Simulation summary

Q: What does r2SCAN give for Rh4SrSi3 (space group P4/mmm)?
A: The mean phonon frequency (Sr) is 134 cm-1, the mean phonon frequency (Rh) is 176 cm-1 and the mean phonon frequency (Si) is 321 cm-1.

Task: estimate the r2SCAN result for indium phosphite (In2(HPO3)3) (space group P63/m).
Answer: mean phonon frequency (In) 165 cm-1, mean phonon frequency (H) 1451 cm-1, mean phonon frequency (P) 592 cm-1 and mean phonon frequency (O) 488 cm-1

Task: estimate the r2SCAN result for Tm2SrO4 (space group Pnma).
Answer: mean phonon frequency (Sr) 146 cm-1, mean phonon frequency (Tm) 144 cm-1 and mean phonon frequency (O) 392 cm-1

Q: What does r2SCAN+rVV10 give for 2H-molybdenum sulfide selenide?
A: The mean phonon frequency (Mo) is 239 cm-1, the mean phonon frequency (Se) is 193 cm-1 and the mean phonon frequency (S) is 314 cm-1.

Task: estimate the r2SCAN+rVV10 result for copper(I) tetrabromoaluminate (CuAlBr4) (space group P-42c).
Answer: mean phonon frequency (Cu) 100 cm-1, mean phonon frequency (Al) 338 cm-1 and mean phonon frequency (Br) 113 cm-1

Task: estimate the r2SCAN+rVV10 result for RbBS2 (space group R-3c).
Answer: mean phonon frequency (Rb) 73 cm-1, mean phonon frequency (B) 641 cm-1 and mean phonon frequency (S) 245 cm-1

Q: What does r2SCAN+rVV10 give for KLaS2 (space group R-3m)?
A: The mean phonon frequency (K) is 122 cm-1, the mean phonon frequency (La) is 113 cm-1 and the mean phonon frequency (S) is 199 cm-1.

Q: What does r2SCAN+U give for double perovskite WMnCa2O6?
A: The mean phonon frequency (Ca) is 210 cm-1, the mean phonon frequency (Mn) is 197 cm-1, the mean phonon frequency (W) is 189 cm-1 and the mean phonon frequency (O) is 422 cm-1.

Task: estimate the r2SCAN result for Zr6ScN8 (space group Fm-3m).
Answer: mean phonon frequency (Sc) 324 cm-1, mean phonon frequency (Zr) 198 cm-1 and mean phonon frequency (N) 479 cm-1

Q: What does r2SCAN give for potassium silicide (KSi) (space group P-43n)?
A: The mean phonon frequency (K) is 102 cm-1 and the mean phonon frequency (Si) is 238 cm-1.

Task: estimate the r2SCAN+rVV10 result for MnGeSe3 (space group P21/m).
Answer: mean phonon frequency (Mn) 192 cm-1, mean phonon frequency (Ge) 138 cm-1 and mean phonon frequency (Se) 127 cm-1

Task: estimate the r2SCAN result for Zn2PdF6 (space group P-31m).
Answer: mean phonon frequency (Zn) 191 cm-1, mean phonon frequency (Pd) 159 cm-1 and mean phonon frequency (F) 288 cm-1

Q: What does r2SCAN+rVV10 give for Ge2Se3S (space group Cm)?
A: The mean phonon frequency (Ge) is 203 cm-1, the mean phonon frequency (Se) is 138 cm-1 and the mean phonon frequency (S) is 240 cm-1.

Q: What does r2SCAN+rVV10 give for half-Heusler BiPtCe?
A: The mean phonon frequency (Ce) is 124 cm-1, the mean phonon frequency (Pt) is 75 cm-1 and the mean phonon frequency (Bi) is 91 cm-1.

Q: What does r2SCAN+rVV10 give for InBa3Se4Br (space group I4/mcm)?
A: The mean phonon frequency (Ba) is 78 cm-1, the mean phonon frequency (In) is 136 cm-1, the mean phonon frequency (Se) is 118 cm-1 and the mean phonon frequency (Br) is 94 cm-1.

Task: estimate the r2SCAN result for calcium pyroniobate (Ca2Nb2O7) (space group P21).
Answer: mean phonon frequency (Ca) 203 cm-1, mean phonon frequency (Nb) 256 cm-1 and mean phonon frequency (O) 424 cm-1

Task: estimate the r2SCAN+U result for CaCrP2O7 (space group P-1).
Answer: mean phonon frequency (Ca) 196 cm-1, mean phonon frequency (Cr) 229 cm-1, mean phonon frequency (P) 645 cm-1 and mean phonon frequency (O) 519 cm-1

Q: What does r2SCAN give for cesium indium pyrophosphate (CsInP2O7) (space group P21/c)?
A: The mean phonon frequency (Cs) is 65 cm-1, the mean phonon frequency (In) is 176 cm-1, the mean phonon frequency (P) is 645 cm-1 and the mean phonon frequency (O) is 508 cm-1.

Q: What does r2SCAN+rVV10 give for SnAg6Te4 (space group Fmm2)?
A: The mean phonon frequency (Ag) is 72 cm-1, the mean phonon frequency (Sn) is 77 cm-1 and the mean phonon frequency (Te) is 91 cm-1.

Q: What does r2SCAN+rVV10 give for zinc blende magnesium telluride?
A: The mean phonon frequency (Mg) is 227 cm-1 and the mean phonon frequency (Te) is 93 cm-1.

Task: estimate the r2SCAN+rVV10 result for AgScZrSe4 (space group Imma).
Answer: mean phonon frequency (Ag) 90 cm-1, mean phonon frequency (Sc) 195 cm-1, mean phonon frequency (Zr) 140 cm-1 and mean phonon frequency (Se) 147 cm-1

Q: What does r2SCAN give for Na2Mg2P3O9N (space group P213)?
A: The mean phonon frequency (Na) is 162 cm-1, the mean phonon frequency (Mg) is 335 cm-1, the mean phonon frequency (P) is 635 cm-1, the mean phonon frequency (O) is 520 cm-1 and the mean phonon frequency (N) is 688 cm-1.

Q: What does r2SCAN+rVV10 give for GaInZnTeSe3 (space group P1)?
A: The mean phonon frequency (Zn) is 142 cm-1, the mean phonon frequency (In) is 124 cm-1, the mean phonon frequency (Ga) is 173 cm-1, the mean phonon frequency (Te) is 113 cm-1 and the mean phonon frequency (Se) is 148 cm-1.

Q: What does r2SCAN+rVV10 give for GeAsSe (space group Pnna)?
A: The mean phonon frequency (Ge) is 196 cm-1, the mean phonon frequency (As) is 166 cm-1 and the mean phonon frequency (Se) is 140 cm-1.

Task: estimate the r2SCAN result for delafossite AgScO2 (space group R-3m).
Answer: mean phonon frequency (Ag) 108 cm-1, mean phonon frequency (Sc) 274 cm-1 and mean phonon frequency (O) 435 cm-1

Q: What does r2SCAN give for MgEuH4 (space group Cmc21)?
A: The mean phonon frequency (Eu) is 86 cm-1, the mean phonon frequency (Mg) is 255 cm-1 and the mean phonon frequency (H) is 920 cm-1.

Task: estimate the r2SCAN result for half-Heusler SnPdTi (space group F-43m).
Answer: mean phonon frequency (Ti) 212 cm-1, mean phonon frequency (Pd) 155 cm-1 and mean phonon frequency (Sn) 143 cm-1

Task: estimate the r2SCAN result for MgCa2Se3 (space group Immm).
Answer: mean phonon frequency (Ca) 182 cm-1, mean phonon frequency (Mg) 164 cm-1 and mean phonon frequency (Se) 128 cm-1

Task: estimate the r2SCAN+rVV10 result for calcium bismuthide (Ca3Bi2) (space group P-3m1).
Answer: mean phonon frequency (Ca) 149 cm-1 and mean phonon frequency (Bi) 68 cm-1

Q: What does r2SCAN give for Sc6NbO12 (space group R-3)?
A: The mean phonon frequency (Sc) is 238 cm-1, the mean phonon frequency (Nb) is 152 cm-1 and the mean phonon frequency (O) is 406 cm-1.

Q: What does r2SCAN+rVV10 give for Zn2Sn2SbP3 (space group C2)?
A: The mean phonon frequency (Zn) is 147 cm-1, the mean phonon frequency (Sn) is 135 cm-1, the mean phonon frequency (Sb) is 133 cm-1 and the mean phonon frequency (P) is 287 cm-1.

Task: estimate the r2SCAN+rVV10 result for VSe4 (space group C2/c).
Answer: mean phonon frequency 171 cm-1, Debye temperature of the mean phonon frequency 328 K, widest phonon gap 77 cm-1, zero point energy 31.8 meV/atom and isochoric specific heat at 298 K 0.316 J/(g K)